Calculated properties

## AgFeZrO4 (Pnma)
PBE+U results
a: 9.744 Å
lattice parameter b: 3.182 Å
length of lattice vector c: 11.61 Å

## Mo3ReS4Te4 (Pm), +1.6% biaxial strain in the (001) plane
r²SCAN+D3(BJ) results
a: 6.045 Å
lattice parameter b: 3.339 Å
length of lattice vector c: 12.91 Å
ρ_calc: 7.103 g/cm^3
mean nearest-neighbor separation: 2.527 Å
minimum distance from Re to its nearest neighbors: 2.436 Å

## NbO2, atomically thin sheet
PBEsol results
a: 2.947 Å
mean nearest-neighbor separation: 2.064 Å
out-of-plane distance between the outermost atoms: 2.338 Å

## ZnGaPS (R3m)
PBEsol results
a: 3.818 Å
length of lattice vector c: 18.74 Å
ρ_calc: 4.171 g/cm^3
mean nearest-neighbor separation: 2.331 Å

## Mo4S6TeSe, atomically thin sheet
PBEsol results
a: 6.388 Å
lattice parameter b: 11.04 Å
mean nearest-neighbor separation: 2.425 Å
out-of-plane distance between the outermost atoms: 3.490 Å
minimum distance from S to its nearest neighbors: 2.384 Å
d_max from S to its first coordination shell: 2.404 Å

## Hf2TiMoSi4 (Pm), -2% biaxial strain in the (001) plane
r2SCAN results
a: 4.973 Å
lattice parameter b: 3.641 Å
length of lattice vector c: 6.783 Å
ρ_calc: 8.290 g/cm^3
mean nearest-neighbor separation: 2.472 Å
minimum distance from Mo to its nearest neighbors: 2.573 Å

## TlPbI3 (Pm-3m)
PBE results
a: 6.343 Å
ρ_calc: 5.155 g/cm^3
mean nearest-neighbor separation: 3.434 Å
measured: TlPbI3 (Cmcm): density = 6.44 g/cm³ (X-ray density from unit cell)

## TiW (P4/mmm)
PBEsol results
a: 2.643 Å
length of lattice vector c: 4.573 Å
ρ_calc: 12.04 g/cm^3
mean nearest-neighbor separation: 2.643 Å

## ordered In0.75Al0.25N (Pm)
r2SCAN results
a: 5.557 Å
lattice parameter b: 3.418 Å
length of lattice vector c: 5.973 Å
ρ_calc: 6.256 g/cm^3
mean nearest-neighbor separation: 2.021 Å
lattice angle β of the conventional cell: 90.24 degrees

## TiNbC (P3m1), -0.5% biaxial strain in the (0001) plane
PBE results
a: 3.071 Å
length of lattice vector c: 4.953 Å
ρ_calc: 6.269 g/cm^3
mean nearest-neighbor separation: 2.148 Å
minimum distance from C to its nearest neighbors: 2.131 Å
d_max from C to its first coordination shell: 2.183 Å

## MnFeCo2Ni4 (Pmm2), +0.75% biaxial strain in the (001) plane
PBEsol results
a: 3.503 Å
lattice parameter b: 3.517 Å
length of lattice vector c: 6.933 Å
ρ_calc: 9.008 g/cm^3
mean nearest-neighbor separation: 2.451 Å
minimum distance from Ni to its nearest neighbors: 2.434 Å

## TiAg2 (I4/mmm), at 9 GPa
PBEsol results
a: 2.758 Å
length of lattice vector c: 12.20 Å
ρ_calc: 9.436 g/cm^3
mean nearest-neighbor separation: 2.758 Å
average nearest-neighbor distance at the 12-coordinate Ti site: 2.790 Å